Relaxed structures from a DFT study of Ir at the coincidence interface of Mo(001) with TiN(001)

They can include metastable forms and reference structures, such as a clean host or a free molecule. Learned potentials proposed many of the starting structures, and made any amorphous part.

A slab (IrMo73N36Ti36), relaxed in r2SCAN with the first 26 atoms held:
146
Lattice="6.3013 6.3013 0 -6.3013 6.3013 0 0 0 35.49" pbc="T T F"
Ti 0.128 2.231 12.841
N -2.032 6.373 12.768
Ti 2.118 4.221 12.874
Ti 0.077 6.375 12.884
Ti -2.03 8.482 12.884
Ti 2.101 8.51 12.869
Ti 0.106 10.506 12.869
Ti -2.035 4.213 12.968
N -4.114 4.291 12.956
N 0.045 4.298 12.969
N 4.235 4.281 12.975
N 2.178 6.338 12.975
Ti -4.191 6.37 12.968
Ti 4.269 6.372 12.971
N 0.043 8.448 12.971
N -4.107 8.45 12.969
N 0.029 0.049 13.082
N -2.054 2.132 13.082
Mo -3.588 4.816 15.112
Mo -0.289 4.812 15.117
Mo 2.977 5.08 15.126
Mo -3.592 8.115 15.117
Mo -0.277 8.128 15.126
Mo -0.518 1.585 15.201
Mo 3.044 7.966 15.172
Mo -0.438 11.449 15.172
N 0.052 2.156 6.526
N -2.043 4.259 6.495
N 2.16 4.264 6.509
N -4.146 6.362 6.495
N 0.057 6.362 6.499
N 4.257 6.362 6.512
N -2.044 8.463 6.498
N 2.162 8.458 6.517
N 0.053 10.567 6.517
Ti 0.056 0.059 6.684
Ti -2.045 2.161 6.684
Ti 2.158 2.158 6.675
Ti -4.143 4.263 6.677
Ti 0.055 4.262 6.675
Ti 4.256 4.261 6.678
Ti -2.044 6.361 6.652
Ti 2.158 6.361 6.679
Ti 0.056 8.46 6.673
N -2.045 6.361 8.646
N 0.056 0.061 8.691
N -2.043 2.16 8.691
Ti 0.06 2.164 8.717
N 2.158 2.157 8.674
N -4.142 4.264 8.68
Ti -2.045 4.257 8.668
N 0.053 4.263 8.674
Ti 2.15 4.254 8.69
N 4.259 4.261 8.679
Ti -4.149 6.361 8.668
Ti 0.061 6.362 8.676
N 2.157 6.363 8.679
Ti 4.259 6.363 8.692
Ti -2.043 8.465 8.676
N 0.055 8.46 8.669
Ti 2.152 8.468 8.702
Ti 0.062 10.557 8.701
Ti 0.039 0.058 10.83
Ti -2.046 2.143 10.833
N 0.057 2.162 10.809
N -2.043 4.249 10.831
Ti -4.121 4.285 10.791
Ti 0.038 4.279 10.782
N 2.155 4.259 10.807
Ti 4.254 4.294 10.809
Ti -2.057 6.348 10.799
N -4.156 6.362 10.831
N 0.064 6.363 10.81
Ti 2.19 6.358 10.807
Ti -4.126 8.443 10.782
N -2.042 8.47 10.81
Ti 0.046 8.452 10.769
N 2.158 8.463 10.813
N 0.058 10.563 10.813
N 4.263 6.367 10.853
Mo 1.241 3.347 16.614
Mo -1.914 6.491 16.564
Mo 1.222 6.499 16.613
Mo -1.907 9.627 16.61
Mo 1.23 9.636 16.624
Mo -1.91 3.365 16.653
Mo -5.04 6.496 16.652
Mo 4.382 6.486 16.807
Mo -3.483 4.924 18.234
Mo -0.339 4.929 18.229
Mo 2.799 4.905 18.233
Mo -3.476 8.067 18.232
Mo -0.346 8.06 18.23
Mo 2.794 8.077 18.246
Mo -0.328 1.777 18.257
Mo -0.329 11.2 18.25
Mo 1.236 3.342 19.792
Mo -1.914 3.35 19.803
Mo -5.058 6.491 19.798
Mo -1.914 6.495 19.768
Mo 1.228 6.489 19.797
Mo -1.918 9.635 19.788
Mo 1.235 9.643 19.806
Mo 4.387 6.492 19.855
Mo -0.342 1.768 21.391
Mo -3.489 4.917 21.381
Mo -0.342 4.919 21.379
Mo 2.809 4.914 21.383
Mo -3.489 8.066 21.385
Mo -0.344 8.066 21.384
Mo 2.809 8.067 21.38
Mo -0.34 11.215 21.39
Mo 1.234 3.343 22.944
Mo -5.069 6.49 22.945
Mo -1.914 6.494 22.948
Mo -1.919 3.34 22.957
Mo 1.233 6.494 22.982
Mo 4.382 6.491 22.974
Mo -1.915 9.64 22.955
Mo 1.232 9.639 22.984
Mo -0.366 1.767 24.533
Mo -3.486 4.904 24.517
Mo -0.352 4.929 24.534
Mo 2.813 4.926 24.516
Mo -3.466 8.065 24.54
Mo -0.331 8.066 24.533
Mo 2.804 8.067 24.505
Mo -0.351 11.204 24.535
Mo 1.232 3.34 26.067
Mo -5.07 6.49 26.067
Mo -1.933 6.454 26.12
Mo -1.933 9.676 26.121
Mo -1.926 3.327 26.153
Mo 1.27 6.472 26.159
Mo 4.374 6.506 26.156
Mo 1.272 9.66 26.159
Ir -0.396 8.066 27.421
Mo 2.784 8.068 27.509
Mo -0.24 1.769 27.648
Mo 2.769 4.834 27.581
Mo -0.29 4.897 27.598
Mo -3.523 4.987 27.581
Mo -0.283 11.247 27.599
Mo -3.521 8.064 27.667
Mo 1.257 3.361 28.958
Mo -5.037 6.472 28.956

A slab (IrMo74N36Ti36), relaxed in r2SCAN with the first 26 atoms held:
147
Lattice="6.3013 6.3013 0 -6.3013 6.3013 0 0 0 35.49" pbc="T T F"
Ti 0.128 2.231 12.841
N -2.032 6.373 12.768
Ti 2.118 4.221 12.874
Ti 0.077 6.375 12.884
Ti -2.03 8.482 12.884
Ti 2.101 8.51 12.869
Ti 0.106 10.506 12.869
Ti -2.035 4.213 12.968
N -4.114 4.291 12.956
N 0.045 4.298 12.969
N 4.235 4.281 12.975
N 2.178 6.338 12.975
Ti -4.191 6.37 12.968
Ti 4.269 6.372 12.971
N 0.043 8.448 12.971
N -4.107 8.45 12.969
N 0.029 0.049 13.082
N -2.054 2.132 13.082
Mo -3.588 4.816 15.112
Mo -0.289 4.812 15.117
Mo 2.977 5.08 15.126
Mo -3.592 8.115 15.117
Mo -0.277 8.128 15.126
Mo -0.518 1.585 15.201
Mo 3.044 7.966 15.172
Mo -0.438 11.449 15.172
Ir -0.105 10.799 4.805
N 0.052 2.153 6.53
N -2.04 4.262 6.492
N 2.166 4.266 6.514
N -4.134 6.374 6.527
N 0.056 6.357 6.496
N -2.052 8.455 6.524
N 2.165 8.456 6.54
Ti 0.053 0.095 6.553
Ti -4.107 4.261 6.632
Ti 4.224 4.265 6.567
N 4.232 6.387 6.559
Ti 0.057 8.423 6.637
Ti -2.053 2.163 6.69
Ti 0.048 4.269 6.684
Ti -2.045 6.364 6.659
Ti 2.157 6.369 6.687
Ti -4.137 8.457 6.676
N 0.077 10.535 6.697
N 4.251 4.264 8.649
N -2.048 6.365 8.648
N 0.055 0.069 8.66
N -2.046 2.161 8.691
Ti 0.058 2.157 8.728
N 2.159 2.158 8.671
N -4.14 4.265 8.666
Ti -2.042 4.259 8.674
N 0.056 4.259 8.677
Ti 2.153 4.256 8.701
Ti -4.165 6.355 8.673
Ti 0.059 6.364 8.681
N 2.157 6.366 8.682
Ti 4.272 6.351 8.696
Ti -2.036 8.483 8.678
N 0.055 8.46 8.659
Ti 2.143 8.478 8.708
Ti 0.048 10.577 8.714
Ti -2.047 2.142 10.829
N 0.057 2.159 10.809
N -2.045 4.249 10.834
Ti -4.116 4.287 10.802
Ti 0.036 4.282 10.77
N 2.158 4.26 10.808
Ti 4.25 4.298 10.833
Ti -2.057 6.35 10.798
N -4.157 6.363 10.834
N 0.064 6.365 10.812
Ti 2.191 6.36 10.807
Ti -4.124 8.441 10.776
N -2.043 8.473 10.813
Ti 0.044 8.45 10.779
N 2.158 8.464 10.817
N 0.055 10.567 10.793
Ti 0.036 0.063 10.861
N 4.262 6.368 10.858
Mo 1.242 3.347 16.615
Mo -1.913 6.492 16.563
Mo 1.224 6.498 16.614
Mo -1.906 9.628 16.612
Mo 1.232 9.636 16.627
Mo -1.909 3.366 16.652
Mo -5.039 6.496 16.653
Mo 4.383 6.488 16.806
Mo -3.481 4.925 18.235
Mo -0.338 4.931 18.23
Mo 2.801 4.907 18.234
Mo -3.475 8.068 18.233
Mo -0.344 8.061 18.228
Mo 2.795 8.079 18.247
Mo -0.325 1.779 18.259
Mo -0.327 11.201 18.25
Mo 1.239 3.344 19.794
Mo -1.911 3.352 19.804
Mo -5.054 6.493 19.801
Mo -1.912 6.495 19.77
Mo 1.231 6.491 19.797
Mo -1.915 9.637 19.789
Mo 1.238 9.644 19.808
Mo 4.39 6.492 19.854
Mo -0.336 1.769 21.393
Mo -3.486 4.918 21.383
Mo -0.337 4.92 21.381
Mo 2.812 4.916 21.385
Mo -3.486 8.068 21.385
Mo -0.341 8.067 21.376
Mo 2.814 8.069 21.385
Mo -0.336 11.217 21.391
Mo 1.238 3.345 22.944
Mo -5.064 6.492 22.946
Mo -1.914 3.342 22.961
Mo -1.911 6.493 22.951
Mo 1.239 6.496 22.978
Mo 4.388 6.493 22.976
Mo -1.912 9.645 22.955
Mo 1.238 9.641 22.98
Mo -0.358 1.769 24.529
Mo -3.484 4.903 24.529
Mo -0.341 4.936 24.528
Mo 2.814 4.932 24.526
Mo -3.464 8.067 24.529
Mo -0.328 8.068 24.511
Mo 2.802 8.069 24.512
Mo -0.339 11.203 24.528
Mo -1.934 3.334 26.143
Mo 1.239 3.354 26.066
Mo -5.063 6.482 26.066
Mo -1.893 6.503 26.14
Mo 4.366 6.503 26.145
Mo -1.89 9.634 26.138
Mo 1.237 6.511 26.177
Mo 1.238 9.626 26.179
Mo -0.467 8.068 27.527
Mo 2.93 8.069 27.525
Mo -0.247 1.771 27.65
Mo -0.27 4.829 27.594
Mo 2.743 4.816 27.595
Mo -3.555 5.012 27.596
Mo -3.573 8.068 27.649
Mo -0.269 11.316 27.596
Mo 1.236 3.359 28.993
Mo -5.062 6.479 28.991
